| formula | case | functional | remark | Fermi contact term of the ⁶⁹Ga nucleus [MHz] | ⁶⁹Ga principal hyperfine coupling (smallest in magnitude) [MHz] | principal value of A(⁶⁹Ga) with the second-largest magnitude [MHz] | ⁶⁹Ga hyperfine coupling A_zz (largest-magnitude principal value) [MHz] |
|---|---|---|---|---|---|---|---|
| amorphous InGaZnO4 of low density (5.24 g/cm³) | Ga atom (neighbours O at 1.84, 1.88 and 1.91 Å; nearest metal Zn at 2.68 Å; 1.57 Å from the defect) with the most spin in its sphere at an O vacancy (charge +1; the missing O was bonded to 1 In, 1 Ga and 1 Zn; nearest metals Ga at 1.6 Å, Zn at 2.4 Å, In at 3.3 Å, Zn at 3.3 Å and Zn at 3.4 Å) | r2SCAN | not checked against measurements; a learned potential made the glass; this method's Ga and In couplings were 30 to 70% too small in two measured radicals; the isotropic part lacks core polarization; this form is never the stable one in HSE06 | 2501 | 2427 | 2432 | 2645 |